Simulation summary

BiCuSeO (P4/nmm), (100) surface, 3.9 Å film by HSE06 -> calculated VBM–CBM gap 1.2 eV; vs lab value: bulk BiCuSeO (ZrSiCuAs type, P4/nmm): band gap = 0.8 eV (indirect)